Calculations on HfN (space group P63/mmc) (-2.25% uniaxial strain along [0001], other dimensions held) with MS-PBEl (remark: doubtful) yield an avg. Fermi velocity v_F of 5.263 10⁵ m/s.